DFT results

Within HSE06 with spin-orbit coupling where it matters, at 300 K, InSnBr3 (R3c) is found to have a HSE06 electron DOS mass of 0.85 m_e.
CsTlCaO3 (Cmcm) was studied in DFT (r2SCAN), where its mass per unit volume equals 5.52 g/cm3, its energy above the convex hull of competing phases equals 73 meV/atom and its atomization energy per atom equals 3.95 eV per atom.
AuGeTe (Pmn21) was studied in the Boltzmann equation for a metal (on r2SCAN's electron-phonon coupling, with PBEsol's spin-orbit correction), where its r2SCAN electron mean free path at 300 K, including any spin-orbit correction equals 6.6 nm, its phonon-limited electrical resistivity at 300 K (r2SCAN, including any spin-orbit correction) equals 41.49 μΩ·cm, its r2SCAN resistivity of a square wire of width 8 nm at 300 K, including any spin-orbit correction equals 33.3 μΩ·cm, its τ_Drude (300 K, r2SCAN, SOC-corrected where applicable) equals 9.5 fs, its electrical resistivity anisotropy ratio (max/min) equals 23.38 and its e-ph-limited resistivity at 300 K, minimised over current direction equals 22.56 μΩ·cm.
the Ti2MoIr (110) surface (Fm-3m) was studied in DFT (r2SCAN), where its vacuum work function equals 4.42 eV.
HfMn6Ga2Sn4 (P6/mmm) was studied in DFT (r2SCAN), where its formation energy from the elements equals -0.15 eV per atom.
Within r2SCAN+rVV10, Mg4CoNi2C5 (P-1) is found to have a calculated minimum direct band gap of 0.43 eV.
Sr2Ag5Cd5 (Cmmm) was studied in DFT (r2SCAN), where its mass per unit volume equals 7.61 g/cm3, its energy above the convex hull of competing phases equals -1 meV/atom, its atomization energy per atom equals 2.18 eV per atom and its DOS at EF equals 0.41 per eV per atom.
YMg4Cu (Cmmm) was studied in DFT (r2SCAN), where its total magnetic moment per atom equals 0.00 Bohr magnetons per atom.
the Ba2Sc2O5 (110) surface (Ima2) was studied in DFT (r2SCAN), where its surface energy per unit area equals 1.03 J/m^2.
the WCoB (101) surface (Pnma) (spin-unpolarized) was studied in DFT (r2SCAN), where its vacuum work function equals 4.88 eV.
Within Meep, on r2SCAN with the gap of HSE06, NaSrHfSbO6 (F-43m) is found to have a wire-grid polarizer extinction ratio at 193 nm of 1.9 dB and a wire grid polarizer transmission (193 nm) of 85 %.
MgGa2SiN4 (I-42m) was studied in ensemble Monte Carlo (on r2SCAN's valleys corrected by HSE06), where its electron drift velocity under an applied field of 300 kV/cm equals 2.54 10⁷ cm/s.
Within r2SCAN+rVV10, Li2Sr2Zn (Immm) is found to have a rigidity modulus of 7 GPa and an E of 19 GPa.
beta-Zr2N2S was studied in r2SCAN+rVV10, where its rigidity modulus equals 80 GPa and its E equals 207 GPa.
langasite-type Sr3Fe3SbSi2O14 was studied in r2SCAN+U+rVV10, where its mass per unit volume equals 4.51 g/cm3 and its energy above the convex hull of competing phases equals 5 meV/atom.
Within hybrid DFT (HSE06), Sc2MoO6 (P42/mnm) (temperature: 300) is found to have a lattice thermal conductivity along the c axis at 300 K (BTE, HSE06) of 5.09 W/m-K.
Ga2Ge2O7 (P21/c) was studied in DFT (r2SCAN), where its total magnetic moment per atom equals 0.00 Bohr magnetons per atom.
Bi4Te5Se (R-3m) was studied in r2SCAN+rVV10, where its formation energy from the elements equals -0.31 eV per atom.
Ba2S3 (I41md) was studied in hybrid DFT (HSE06), where its calculated band gap equals 2.58 eV.
alpha-NaVO3 was studied in r2SCAN+rVV10, where its K0 equals 37 GPa.
Within DFT (r2SCAN), TiTcSn4 (I4/mcm) is found to have a total magnetic moment per atom of 0.00 Bohr magnetons per atom.
Ba3Ga3Si (Imm2) was studied in DFT (r2SCAN), where its formation energy from the elements equals -0.52 eV per atom.
BaGa2Se4 (Cccm) was studied in hybrid DFT (HSE06), where its formation energy from the elements equals -1.26 eV per atom.
Sn4TeS3 (Pm) was studied in DFT (r2SCAN), where its V/N equals 27.9 Å3/atom.